Simulation summary

- GaAlSb2 in P-4m2, #115, beryllium replacing aluminum (BeAl), chemically ordered alloy: DD-RSH-CAM + a hydrogenic model with r²SCAN's band mass (remark: spin-orbit coupling matters here, and is left out; this method missed its lab check) (0/-1) thermodynamic transition level above the valence band edge 0.02 eV, (0/-1) thermodynamic transition level below the conduction band edge 1.14 eV
- zircon-type HfSiO4, complex of a silicon-on-hafnium antisite defect and interstitial hydrogen (Si_Hf–H_i), lowest-energy configuration for each charge state: DFT-HSE06 (remark: not checked against measurements) (+2/+1) thermodynamic transition level above the valence band edge 0.34 eV, pressure dependence of the (+2/+1) level above EV, d(ET − EV)/dP -10 meV/GPa, d[EC − ε(+2/+1)]/dP 34 meV/GPa
- diamond cubic Si, complex of gold at a substitutional site and interstitial sodium (Au_Si–Na_i), lowest-energy configuration for each charge state: DD-r²SCAN (remark: the spin is unsure) (0/-1) thermodynamic transition level above the valence band edge 0.75 eV, pressure dependence of the (0/-1) level above EV, d(ET − EV)/dP 7 meV/GPa, d[EC − ε(0/-1)]/dP -24 meV/GPa
- wurtzite GaN in P63mc, Ca on Ga's site next to Mn on Ga's site, net spin 2 μB at charge +1 and 3 μB at charge 0: DFT-HSE06 (+1/0) thermodynamic transition level above the valence band edge 0.85 eV, (+1/0) thermodynamic transition level below the conduction band edge 2.36 eV
- F on S's site in free-standing monolayer MoS2 (2H) under 2% biaxial tension: r²SCAN+rVV10 (remark: such values missed their lab check) (+1/0) thermodynamic transition level above the valence band edge 0.60 eV, (+1/0) thermodynamic transition level below the conduction band edge 0.69 eV, Fermi-level position of the +1/0 charge-state transition, with the vacuum level as zero -5.41 eV
- Pb2ZrTiO6 in R3m, #160, iridium replacing lead (IrPb), site 3a, first coordination shell 9 × O, average site–O distance 2.77 Å: DFT-HSE06 (remark: a lower state may be missing; spin-orbit coupling matters here, and is left out; less sure for a partly filled d or f shell; the host's gap is unsure) (+4/+2) thermodynamic transition level above the valence band edge 0.59 eV, (+4/+2) thermodynamic transition level below the conduction band edge 3.33 eV, (0/-1) thermodynamic transition level above the valence band edge 1.87 eV, (0/-1) thermodynamic transition level below the conduction band edge 2.05 eV
- sapphire (Al2O3), interstitial nitrogen (N_i), net magnetization 1 μB (q = +2), 2 μB (q = +1): DFT-r2SCAN (remark: the same atoms are lower as another defect; this method missed its lab check) (+2/+1) thermodynamic transition level above the valence band edge 1.15 eV, (+2/+1) thermodynamic transition level below the conduction band edge 6.00 eV
- bixbyite In2O3 in Ia-3, N on O's site next to interstitial H, net spin 1 μB at charge +1 and 0 μB at charge 0, in a metastable form at charge 0: DFT-r2SCAN (remark: one charge is never the lowest (negative U); this method missed its lab check) (+1/0) thermodynamic transition level above the valence band edge 0.89 eV, (+1/0) thermodynamic transition level below the conduction band edge 0.78 eV